- antiperovskite Na<sub>3</sub>HSe: HSE06 computed direct band gap 4.00 eV
- BaCu<sub>2</sub>S<sub>4</sub> (P4<sub>2</sub>/mnm, tetragonal): r2SCAN net spin moment 0.00 μB per atom
- Cs4BaSr3As4O12 (P3): r2SCAN shear modulus 20 GPa, modulus of elasticity 50 GPa
- Mg5Al6O14 (Pmma), temperature: 300: r2SCAN κ<sub>L</sub> (avg., isotopically pure, 300 K, r2SCAN-BTE) 24.46 W/m-K, Γ<sub>4ph</sub>/Γ<sub>total</sub> of heat-carrying phonons at 300 K (r2SCAN, BTE) 4.4 %, Λ<sub>50</sub> at 300 K (phonon BTE, r2SCAN) 35.9 nm
- Ca<sub>3</sub>YPd<sub>4</sub> (Im-3m, cubic): r2SCAN mass per unit volume 6.18 g cm⁻³, energy above the lowest-energy combination of other phases 16 meV atom⁻¹, cohesive energy E<sub>c</sub> 4.07 eV per atom, total density of states (TDOS) at E<sub>F</sub> 0.30 per eV per atom
- BiSn<sub>4</sub>PTe<sub>4</sub> (C2/m, monoclinic), temperature: 300: PET-OMat, anharmonic (SCPH), on a structure that the potential relaxed and DFT didn't anharmonicity measure σ^A at 300 K without zero-point motion (SCPH, machine-learned potential) 0.36
- columbite-(Mn) (MnNb<sub>2</sub>O<sub>6</sub>), gap: HSE06, wavelength: 193, period: 100, width: 30, height: 150: r²SCAN+U with the gap of HSE06, with independent particles real part of the film's complex refractive index at 193 nm 2.65, k<sub>film</sub>(193 nm) 1.25
- Cu2BeBS4 (I-42m): r2SCAN mass per unit volume 3.81 g cm⁻³, energy above the lowest-energy combination of other phases 43 meV atom⁻¹, cohesive energy E<sub>c</sub> 4.26 eV per atom, total density of states (TDOS) at E<sub>F</sub> 0.57 per eV per atom